Al2TeSe4 [I4/m], Cl-on-Se substitution, 1 in every 16 substituted by HSE06 → computed largest energy gap near the Fermi level 1.358 eV, computed energy gap between occupied and unoccupied states 1.358 eV, net μ_spin per cell 1 μB, largest on-site spin moment 0.514 μB
In14SnAs11Sb2 [P1] by HSE06 → computed energy gap between occupied and unoccupied states 0.000 eV
barium platinum silicide Ba2PtSi [Amm2], Rb-on-Ba substitution (next to 6 Ba, 3 Pt and 4 Si), 1 in every 16 substituted by PBEsol → substitutional energy 1.09 eV
intermetallic RhNiCu2 [C2/m], (010) surface plane, 3.8 Å slab by HSE06 (remark: doubtful: it includes the strain energy of another functional's geometry) → surface formation energy 1.42 J/m²
Pd3Au4AgSn8 [P-3m1], neutral Ag-on-Au antisite (next to 1 Ag, 1 Pd and 6 Sn), 48-atom cell, from the pure elements by r2SCAN → E_form 0.56 eV
chalcopyrite ZnSiAs2, Ge-on-Zn substitution, 1 in every 10 substituted by HSE06 → lattice constant a 5.674 Å, c-axis length 10.92 Å, average of the 4 shortest interatomic distances from the doping site 2.639 Å, change in cell volume per atom 1.417 %
intermetallic CrRu2 [C2/m], (100) surface plane, 9.3 Å slab by PBEsol → computed energy gap 0.00 eV
indium zirconium nitride InZr5N4 [C2/m] by BEEF-vdW → heat of formation -0.80 eV atom⁻¹
Al2B4N5P [P1], C-on-N substitution (site 2 of 3), 1 in every 15 substituted by r2SCAN+D3(BJ) → net μ_spin per cell 1 μB, largest on-site spin moment 0.135 μB
intermetallic Hf2MnRh [Fm-3m], (110) surface plane, 11.2 Å slab by HSE06 → computed energy gap 0.00 eV
YPt2Ni3 [P6/mmm] by r2SCAN → volume 15.3 Å³/atom
intermetallic Ni2AgCuIn8 [P422], (110) surface plane, 13.9 Å slab by r2SCAN+rVV10 → surface formation energy 0.85 J/m²
hafnium tin platinum selenide HfSnPt2Se8 [P-1] by rev-vdW-DF2 → DOS within ~0.4 eV of EF 0.199 states/eV per atom
YTiNO2 [I212121], S-on-N substitution, 1 in every 8 substituted by HSE06 (remark: doubtful: the run may have ended in a false, metastable or unconverged electronic or spin state) → computed largest energy gap near the Fermi level 2.453 eV, computed energy gap between occupied and unoccupied states 0.000 eV
intermetallic SrMg2Ag4, film, in (100) orientation,, around 11 Å in thickness, indices relative to the ordered structure's axes, outermost Ag exchanged for Pd by HSE06 → computed energy gap 0.00 eV
intermetallic V2Ru2Ga [Cmcm], (010) surface plane, 10.6 Å slab by r2SCAN+SOC → WF 5.05 eV